DFT results

Formula; Space group; Functional; Result
BiIO6Pb; #149; DFT-r2SCAN; "electron density-of-states effective mass 0.93 m_e; effective DOS Nc (T = 300 K) 2.3e+19 cm^-3; energy offset of the second conduction band from the first 1.78 eV; effective mass of holes 3.8 m_e; effective hole mass for density of states calculations 3.5 m_e; effective valence band density of states (300 K) 1.7e+20 cm^-3"
La6RhO12; R-3; DFT-r2SCAN; "main component Vzz of the EFG tensor at La -19.8 ×10²¹ V/m²; asymmetry parameter of the electric field gradient at La 0.57; unsigned quadrupole coupling constant (QCC) of La 98.8 MHz; highest La NQR frequency 20.5 MHz; main component Vzz of the EFG tensor at Rh 1.63 ×10²¹ V/m²; asymmetry parameter of the electric field gradient at Rh 0.00"
CoV3; #223; DFT-r2SCAN; compression modulus 229 GPa
Nb2NiS2Se4; #12; r2SCAN+rVV10; "nickel 3d density of states at the Fermi energy per eV per nickel atom 0.15; niobium 4d density of states at the Fermi energy per eV per niobium atom 0.39; selenium 4p density of states at the Fermi energy per eV per selenium atom 0.078; sulfur 3p density of states at the Fermi energy per eV per sulfur atom 0.061"
MnMo5Nb6; #71; DFT-r2SCAN; N(EF) 0.63 per eV per atom
FeMoNbTa; #216; DFT-r2SCAN; compression modulus 203 GPa
AgZnIn; P4/nmm; DFT-r2SCAN; "imaginary part of the interband dielectric function at 0.5 eV 70; imaginary part of the interband dielectric function at 0.75 eV 63; imaginary part of the interband dielectric function at 1 eV 48; imaginary part of the interband dielectric function at 1.25 eV 51; imaginary part of the interband dielectric function at 1.5 eV 47; imaginary part of the interband dielectric function at 2 eV 28"
CuAl2S4; P-42m; DFT-HSE06; computed bandgap energy 0.00 eV
N4Ti2Zr; #63; DFT-r2SCAN; "imaginary part of the interband dielectric function at 0.5 eV 1.0; imaginary part of the interband dielectric function at 0.75 eV 4.0; imaginary part of the interband dielectric function at 1 eV 8.9; imaginary part of the interband dielectric function at 1.25 eV 7.0; imaginary part of the interband dielectric function at 1.5 eV 6.0; imaginary part of the interband dielectric function at 2 eV 4.0"
Ba2Ni3O8; #12; r2SCAN+U; compression modulus 121 GPa
GaI6In2Tl3; #12; r2SCAN+rVV10; "E_hull 64 meV/atom; cohesive energy per atom 2.55 eV atom⁻¹; theoretical density 5.75 g/cm^3; energy of formation including the spin-orbit interaction -0.498 eV atom⁻¹"
La2RhPd3Ga4; P-4m2; DFT-r2SCAN; "real part of the relative permittivity at 633 nm -5.6; imaginary permittivity ε″ at 633 nm 17"
PuZrN2Te; P21/m; DFT-r2SCAN; "average Pu Bader charge 1.99 e; average Zr Bader charge 2.25 e; average N Bader charge -1.57 e; average Te Bader charge -1.10 e"
C5H11MnNO6; #9; DFT-HSE06; computed minimum direct band gap 4.96 eV
Ac2CoFe3Si4; #115; DFT-r2SCAN; "actinium 6d density of states at the Fermi energy per eV per actinium atom 0.40; actinium 5f density of states at the Fermi energy per eV per actinium atom 0.090; iron 3d density of states at the Fermi energy per eV per iron atom 0.83; cobalt 3d density of states at the Fermi energy per eV per cobalt atom 0.53; silicon 3p density of states at the Fermi energy per eV per silicon atom 0.17"
LaRuGe2; Pnma; DFT-r2SCAN; "unscreened Drude plasma energy 2.31 eV; smallest eigenvalue of the unscreened plasma frequency tensor 1.52 eV; lowest plasmon excitation energy 15.15 eV; solar absorptance αs (opaque) 47 %; light transmittance τv of a 10 nm layer 28 %; hyperbolic bandwidth 0.00 eV"
F2K3O5Pu2; #139; DFT-r2SCAN; unsigned on-site spin magnetic moment (Pu, w/ SOC) 2.99 μ_B
CCe2Re2Si2; #12; DFT-r2SCAN; worst-axis ρ0λ 61.3 ×10⁻¹⁶ Ω m²
F4SnSr; #129; r2SCAN+rVV10; energy offset between the first and second valence bands 0.68 eV
RbPr2CuS4; Cmcm; r2SCAN+rVV10; atomic volume 25.4 Å3/atom
NaTl2InI6; R3; r2SCAN+rVV10; "E_hull 52 meV/atom; cohesive energy per atom 2.51 eV atom⁻¹; theoretical density 5.46 g/cm^3; energy of formation including the spin-orbit interaction -0.745 eV atom⁻¹"
BaZn2F7; Cmmm; DFT-HSE06; computed bandgap Eg for a single spin orientation 7.81 eV
CdNi(TeO3)2; P1; DFT-HSE06; "computed minimum direct band gap 3.78 eV; computed band gap with SOC 3.76 eV"
K2NaLaBr6; P21/c; r2SCAN with spin–orbit coupling; "spin splitting of the valence band 0.00 meV; α (VB spin splitting) 0.00 eV Å; spin-orbit-induced spin splitting in the conduction band 0.00 meV; conduction band spin splitting parameter αc 0.00 eV Å"